DFT results

| Crystal | Symmetry | Method | Remark | Result |
|---|---|---|---|---|
| monoclinic Al1 Ga3 N3 Sb1 | Cm | HSE06 | - | cell volume per atom 14 Å3/atom |
| tetragonal Mg2 Pb1 Sc1 | P4/mmm | rVV10 | without LO-TO splitting | highest-frequency Γ mode without LO–TO splitting 243 cm⁻¹ |